{"compound": "Zn2SeTe", "space_group": "R3m", "system": "R3m site ordering, fraction of unlike pairs = 12%", "method": "Stillinger-Weber (force field)", "relative energy vs. the R3m ordering with 25% heteroatomic pairs [meV/atom]": -0.333}